{"formula": "Ti5MoCu2(100) slab", "sg": "I4/mmm", "case": "8.9-Å-thick slab", "xc": "DFT-PBEsol", "E_vac − EF [eV]": 4.28}
{"formula": "Sn2ZnO3", "sg": "Pmn21", "xc": "mBJ", "median ħω of optical transitions [eV]": 4.551}
{"formula": "Ag2ZnSiS2Te2", "sg": "Fmm2", "xc": "N12", "cell volume per atom [Å3/atom]": 24.6}
{"formula": "W3MoS3Te5", "sg": "P1", "case": "P_S center (site 3 of 3), 1 of 6 replaced", "xc": "rVV10", "substitutional energy [eV]": 1.25}
{"formula": "tetragonal HfO2(101) slab", "case": "14.6-Å-thick slab", "xc": "hybrid DFT (HSE06)", "electron affinity (EA) [eV]": 1.84, "observed": "HfO2 (phase not stated): electron affinity = 2.7 eV"}
{"formula": "Na5BrI4", "sg": "I4/mmm", "case": "S_I center (site 2 of 2), 1 of 12 replaced", "xc": "r2SCAN+D4", "total magnetic moment per cell [μB]": 1, "largest local magnetic moment (spin contribution) [μB]": 0.751}
{"formula": "La2Pt3PdSn2(11-20) slab", "sg": "P3m1", "case": "11.5-Å-thick slab", "xc": "r2SCAN+SOC", "E_vac − EF [eV]": 3.70}
{"formula": "C40 TaSi2", "sg": "P6422", "case": "Au substituting for Ta, 5.56% Au", "xc": "rev-vdW-DF2", "electronic DOS in a window of about ±0.4 eV centered on the Fermi energy [states/eV per atom]": 0.305}
{"formula": "CdSn5TeS5", "sg": "Cm", "xc": "DFT (r2SCAN)", "ΔHf [eV/atom]": -0.41}
{"formula": "ZrTiSe4", "sg": "P2/m", "case": "Ga_Ti center, 1 of 4 replaced", "xc": "DFT (r2SCAN)", "electronic DOS in a window of about ±0.4 eV centered on the Fermi energy [states/eV per atom]": 0.236}
{"formula": "MgHgTe2", "sg": "Pmn2_1", "xc": "PET-OMAD-S+D3(BJ) (machine-learned potential)", "cell volume per atom [Å3/atom]": 32.7}
{"formula": "Cs5HBr4(001) slab", "sg": "I4/mmm", "case": "17.6-Å-thick slab", "xc": "DFT-PBEsol", "calculated Eg [eV]": 2.72}